Computed values

h-boron nitride (P6_3/mmc), under +3.38% shear between [11-20] and [1-100]
functional: PBE
remark: doubtful
directional harmonic mean hole mass ⟨1/mh*⟩⁻¹: 0.953 m0

Ge2N2O (Cmc2_1), -2.4% (100) biaxial strain
functional: PBEsol
remark: doubtful
directional harmonic mean hole mass ⟨1/mh*⟩⁻¹: 2.088 m0

ordered Na0.5Li0.5Ta0.5Nb0.5O3 (R3), +0.75% (0001) biaxial strain
functional: PBEsol
directional harmonic mean hole mass ⟨1/mh*⟩⁻¹: 2.401 m0
E(ε) − E(0): 0.645 meV/atom
mean in-plane stress σ∥ (positive = tensile): 1.559 GPa

ordered Hf0.5Zr0.5O2 (P-4m2), +3% strain along [001], no Poisson relaxation
functional: WC
directional harmonic mean hole mass ⟨1/mh*⟩⁻¹: 1.304 m0

Sc3InN4 (Cmmm)
functional: LDA
directional harmonic mean hole mass ⟨1/mh*⟩⁻¹: 0.412 m0

ordered Ge0.5Si0.5AsCl (C2)
functional: GLLB-SC
remark: doubtful
directional harmonic mean hole mass ⟨1/mh*⟩⁻¹: 0.761 m0

Pb2ZrTiO6 (I4/m), +3% biaxial strain in the (001) plane
functional: PBE
directional harmonic mean hole mass ⟨1/mh*⟩⁻¹: 0.651 m0
E(ε) − E(0): 19.01 meV/atom
mean in-plane stress σ∥ (positive = tensile): 7.369 GPa

ZrSi5C6 (P3m1)
functional: r²SCAN
directional harmonic mean hole mass ⟨1/mh*⟩⁻¹: 0.838 m0

SbTaF8 (P2/m)
functional: PBE+D3(BJ)
directional harmonic mean hole mass ⟨1/mh*⟩⁻¹: 1.349 m0

Al3B5N8 (Imm2)
functional: PBE+D3(BJ)
directional harmonic mean hole mass ⟨1/mh*⟩⁻¹: 1.389 m0

ordered Mg0.5Zn0.25Hg0.25S0.25Te0.75 (Pmm2), +1% (001) biaxial strain
functional: GLLB-SC
directional harmonic mean hole mass ⟨1/mh*⟩⁻¹: 0.602 m0

CuHFCl (R3m), -1% (0001) biaxial strain
functional: LDA
remark: doubtful
directional harmonic mean hole mass ⟨1/mh*⟩⁻¹: 0.819 m0

Al2ZrO5 (Cmcm)
functional: r²SCAN
directional harmonic mean hole mass ⟨1/mh*⟩⁻¹: 1.183 m0

CaHf2O5 (Cmcm)
functional: r²SCAN
remark: doubtful
directional harmonic mean hole mass ⟨1/mh*⟩⁻¹: 1.624 m0

SnHfO3 (Pm-3m), at 3 GPa
functional: PBE
directional harmonic mean hole mass ⟨1/mh*⟩⁻¹: 0.388 m0

Ge6SSe2Te3 (C2/m), under 1.5 GPa
functional: PBE
remark: doubtful: the gap is so narrow that the bands may be inverted
directional harmonic mean hole mass ⟨1/mh*⟩⁻¹: 0.033 m0

ordered Ta0.75Nb0.25N (C2), under +2.25% shear between [010] and [100]
functional: PBEsol
directional harmonic mean hole mass ⟨1/mh*⟩⁻¹: 0.168 m0
E(ε) − E(0): 4.112 meV/atom
shearing stress: 5.495 GPa

alpha-lithium aluminate (R-3m), under 6 GPa
functional: r2SCAN+D3(BJ)
directional harmonic mean hole mass ⟨1/mh*⟩⁻¹: 1.682 m0

RbK5Cl6 (C2/m), +0.75% (100) biaxial strain
functional: PBEsol
directional harmonic mean hole mass ⟨1/mh*⟩⁻¹: 1.596 m0
E(ε) − E(0): 0.204 meV/atom
mean in-plane stress σ∥ (positive = tensile): 0.186 GPa

AlBN2 (P-4m2), +2% biaxial strain in the (110) plane
functional: r2SCAN+D3(BJ)
directional harmonic mean hole mass ⟨1/mh*⟩⁻¹: 0.687 m0
E(ε) − E(0): 8.740 meV/atom
mean in-plane stress σ∥ (positive = tensile): 9.034 GPa

Rb4TiPtCl12 (P-3m1)
functional: PBEsol
directional harmonic mean hole mass ⟨1/mh*⟩⁻¹: 2.775 m0

α-cristobalite-like carbon dioxide, -1.2% (001) biaxial strain
functional: r²SCAN
directional harmonic mean hole mass ⟨1/mh*⟩⁻¹: 1.399 m0
E(ε) − E(0): 3.070 meV/atom
mean in-plane stress σ∥ (positive = tensile): -4.460 GPa

ordered In0.5Al0.5Sb (P-4m2)
functional: PBEsol
directional harmonic mean hole mass ⟨1/mh*⟩⁻¹: 0.080 m0

Ga3AlAs3Sb (Cm)
functional: LDA
remark: doubtful: the gap is so narrow that the bands may be inverted
directional harmonic mean hole mass ⟨1/mh*⟩⁻¹: 0.056 m0

ZrSi7C8 (P3m1)
functional: WC
directional harmonic mean hole mass ⟨1/mh*⟩⁻¹: 0.913 m0

Tl2SiBrI5 (I4mm)
functional: r²SCAN
remark: doubtful
directional harmonic mean hole mass ⟨1/mh*⟩⁻¹: 0.838 m0

LaBiAl2O6 (P4/nbm)
functional: PBE
directional harmonic mean hole mass ⟨1/mh*⟩⁻¹: 1.032 m0

ordered Ta1.5Nb0.5O5 (Amm2), +1.5% strain along [100], no Poisson relaxation
functional: PBE
remark: doubtful
directional harmonic mean hole mass ⟨1/mh*⟩⁻¹: 7.080 m0

LiNbO3-type lithium tantalate, +1% (0001) biaxial strain
functional: GLLB-SC
remark: doubtful
directional harmonic mean hole mass ⟨1/mh*⟩⁻¹: 2.624 m0

ordered Mg0.25Zn0.75O (Cm), +4.5% (001) biaxial strain
functional: PW91
directional harmonic mean hole mass ⟨1/mh*⟩⁻¹: 0.575 m0
E(ε) − E(0): 25.19 meV/atom
mean in-plane stress σ∥ (positive = tensile): 7.092 GPa

ordered W0.25Mo0.75S2 (Pmm2), +0.75% (010) biaxial strain
functional: rev-vdW-DF2
directional harmonic mean hole mass ⟨1/mh*⟩⁻¹: 0.720 m0
E(ε) − E(0): 1.541 meV/atom
mean in-plane stress σ∥ (positive = tensile): 2.032 GPa

ordered AlP0.25As0.75 (Pmm2)
functional: PBE
remark: doubtful
directional harmonic mean hole mass ⟨1/mh*⟩⁻¹: 0.259 m0